formula & system & theory & remark & activation energy of the forward reaction [eV] & reverse energy barrier [eV] & reaction energy ΔE$_{r}$ (E$_{FS}$ − E$_{IS}$) [eV] \\
\hline
threefold-coordinated Si with two C and one N neighbours and an unpaired dangling bond, near the nitrided SiO$_{2}$/4H-SiC(11$\bar{2}$0) interface & 0.6 Å into the 4H-SiC from interface 2, total charge 0, reaction: Si-H + H′2 → Si-H′ + HH′ & r2SCAN meta-GGA & one path at one site in one model; the same calculation in HSE06 missed its lab check & 2.05 & 2.62 & -0.56 \\